## dihafnium selenide (#194)
PET-MAD-S 1.6 (machine-learned potential) results
formation energy from the elements: -0.93 eV/atom

## TaNb<sub>2</sub> (#65)
r2SCAN-L results
remark: doubtful: it includes the strain energy of another functional's geometry
formation energy from the elements: 0.00 eV/atom

## La<sub>4</sub>AsP<sub>2</sub>Se (#10)
MACE-MPA-0 (machine-learned potential) results
formation energy from the elements: -1.75 eV/atom

## 1T-titanium disulphide
DFT-LDA results
formation energy from the elements: -1.48 eV/atom
expt.: formation enthalpy = -400.8 kJ/mol, or -1.385 eV/atom (298.15 K)

## K<sub>2</sub>NiPbO<sub>4</sub> (#10), moments aligned ferromagnetically
r2SCAN+rVV10 results
formation energy from the elements: -1.37 eV/atom

## NbW2S3Te2Se (Cm)
MACE-MPA-0 (machine-learned potential) results
remark: doubtful: it includes the strain energy of another functional's geometry
formation energy from the elements: -0.57 eV/atom

## LiYbGa (#187)
DFT (PBEsol) results
formation energy from the elements: -0.29 eV/atom

## PbZn<sub>4</sub>Te<sub>5</sub> (#166)
DFT-LDA results
remark: doubtful: it includes the strain energy of another functional's geometry
formation energy from the elements: -0.13 eV/atom

## Hf<sub>3</sub>S<sub>5</sub>Te (#156)
DFT-LDA results
remark: doubtful: it includes the strain energy of another functional's geometry
formation energy from the elements: -1.54 eV/atom

## RbCuGaF<sub>6</sub> (#149)
rSCAN results
remark: doubtful: it includes the strain energy of another functional's geometry
formation energy from the elements: -2.56 eV/atom

## Ag2CdGeSSe3 (Amm2)
HSE06 hybrid DFT results
formation energy from the elements: -0.41 eV/atom

## BaFeCoP2 (F222)
r2SCAN meta-GGA results
formation energy from the elements: -0.82 eV/atom

## Mn<sub>5</sub>Fe<sub>2</sub>Ni<sub>7</sub> (#123)
HSE06 hybrid DFT results
remark: doubtful: it includes the strain energy of another functional's geometry
formation energy from the elements: -0.29 eV/atom

## Y<sub>4</sub>AlSb<sub>5</sub> (#87)
DFT (PBEsol) results
formation energy from the elements: -0.84 eV/atom

## Sn<sub>3</sub>Si (#122)
HSE06 hybrid DFT results
formation energy from the elements: 0.27 eV/atom

## CaTiPb<sub>2</sub>O<sub>6</sub> (#99)
DFT (PBEsol) results
formation energy from the elements: -2.07 eV/atom

## Ta<sub>3</sub>Cu<sub>4</sub> (#139)
r2SCAN meta-GGA results
formation energy from the elements: 0.08 eV/atom

## BeZnSe2 (Pmc21)
PET-OMAD-S (machine-learned potential) results
formation energy from the elements: -0.72 eV/atom

## MgY2Zn2Cd2 (P-1), P-1 order with 43% unlike pairs
SG4 results
remark: doubtful: it includes the strain energy of another functional's geometry
formation energy from the elements: -0.29 eV/atom

## V<sub>7</sub>Cr<sub>6</sub> (#166)
MACE-MPA-0 (machine-learned potential) results
formation energy from the elements: 0.05 eV/atom

## IrCo<sub>5</sub>Ni<sub>4</sub> (#156)
r2SCAN-L results
remark: doubtful: it includes the strain energy of another functional's geometry
formation energy from the elements: 0.06 eV/atom

## copper aluminum selenide (#160)
r2SCAN meta-GGA results
formation energy from the elements: -0.66 eV/atom

## MgPb4S2Se3 (R3m)
r2SCAN meta-GGA results
formation energy from the elements: -0.68 eV/atom

## MnNi<sub>5</sub>Zn<sub>6</sub> (#71)
DFT (PBEsol) results
formation energy from the elements: -0.20 eV/atom